* amorphous InGaZnO4, O atom (of a hydroxyl; neighbours Ga at 1.86 Å (which has 5 O), In at 2.17 Å (6 O); H at 1.035 Å; 1.03 Å from the defect) at interstitial H (charge +1; as a hydroxyl; nearest metals Ga at 2.3 Å, Zn at 2.6 Å, In at 2.8 Å, In at 2.9 Å and In at 3.0 Å): LAK on r2SCAN geometries (remark: such values missed their lab check; a learned potential made the glass; includes a lasting rearrangement of the glass; the sign means little, as η is near 1) nuclear quadrupole coupling constant C_Q of ¹⁷O 3.58 MHz, electric field gradient asymmetry parameter 0.96